wurtzite AlN [P63mc], O on N's site next to a vacancy of Al, charge 0, spin 1, about Cs symmetry, nucleus: Al with 4 N at 1.82 to 1.92 Å, 3.14 Å from the atom with the most spin, mean of 2 alike
functional: HSE06
²⁷Al C_Q: -6.62 MHz
asymmetry of the EFG tensor: 0.46
spin-up minus spin-down electron count in the atom's Voronoi cell: -0.003 electrons
atomic s spin population ρ_s (PAW sphere): -0.001 electrons
p-orbital spin population in the atom's PAW sphere: -0.002 electrons
d-orbital spin population in the atom's PAW sphere: 0.001 electrons

α-Al2O3, Cl(O)-V(Al) complex, charge +1, spin 1/2, about C1 symmetry, nucleus: Al with 6 O at 1.81 to 2.01 Å, 1.92 Å from the atom with the most spin
functional: DD-PBE0 on HSE06 geometries
remark: the ground state is unsure
²⁷Al C_Q: -4.81 MHz
spin-up minus spin-down electron count in the atom's Voronoi cell: -0.006 electrons